Ag3Sn in I4/mmm, tetragonal by DFT (r2SCAN) -> B_0 87 GPa
lithium zinc antimonide (LiZnSb) in F-43m, cubic, temperature: 300 by self-consistent phonons (a learned potential corrected by r²SCAN, on DFT's structure as the potential relaxed it when warm) -> lowest static phonon frequency in the supercell at room temperature (SCPH, r2SCAN-corrected potential) 38 cm-1, static-limit frequency of the lowest-lying mode that doubles the unit cell, from SCPH at room temperature with a machine-learned potential corrected to the r2SCAN level 41 cm-1, static frequency of the lowest Γ-point optical phonon at room temperature from SCPH with an r2SCAN-corrected potential 142 cm-1, static frequency of the lowest zone-center optical phonon, if polar, at room temperature (SCPH, r2SCAN-corrected potential) 142 cm-1, vibrational anharmonicity σ at room temperature calculated by SCPH with an r2SCAN-corrected machine-learning force field 0.30, SCPH volume V at room temperature with an interatomic potential corrected to the r2SCAN level 21.65 A^3/atom
lead titanate (PbTiO3) in R3m, rhombohedral, gap: HSE06, wavelength: 589, thickness: 500 by an independent-particle absorption spectrum (r²SCAN+rVV10, shifted to HSE06's gap) -> Abbe number V_d 18.8
LiMg2HgCd2 in Pmma, wavelength: 250, thickness: 10 by DFT (PBEsol) -> b* value 1, metric chroma (C*) 1, α_sol (flat surface) 18 %, luminous transmittance in daylight (10 nm film) 20 %, hyperbolic window width ΔE 0.00 eV, polarization-dependent reflectance difference (250 nm) 2 points
Fe2Be in I4/mmm by DFT (r2SCAN) -> maximum atomic magnetic moment μ_max 2.56 μB, saturation magnetisation μ_0M_s 1.78 T, abs(P(E_F)) 48 %, FM stabilisation energy against the most favourable competing order 103 meV per magnetic atom
Pd4Ga3Si in R3 by PBEsol with the coupling to phonons -> Sommerfeld coefficient 4.78 mJ/(mol K²)
SrCaAs2 in P-62m by a fit to the RPA's screening (on r²SCAN's bands) -> screening parameter 1.18 Å⁻¹
potassium tin tribromide (KSnBr3) in Cmcm, orthorhombic by r²SCAN+rVV10 -> ΔH_f -1.30 eV/atom
AuGe2SbTe4 in Cmmm, orthorhombic by r²SCAN+rVV10 -> hyperbolic window width ΔE 0.00 eV, metric chroma (C*) 2, perceptual lightness L* 92, redness (a*) 0.00, b* value -2, smallest eigenvalue of the plasma frequency tensor 3.71 eV
rocksalt gallium telluride by anisotropic Eliashberg theory in PBEsol -> superconducting transition temperature from anisotropic Eliashberg theory 1.9 K
Ni4BeB4 in P-4m2, tetragonal by a learned potential, quasi-harmonic to first order, on a structure that the potential relaxed and DFT didn't -> α_c (300 K, MLIP) 15.1 ppm/°C
CaPb2F6 in P-62m, hexagonal by DFT (r2SCAN) -> high-frequency relative permittivity 3.31, lowest optic-mode frequency ω_opt,min 27 cm-1, phonon ω_max 400 cm-1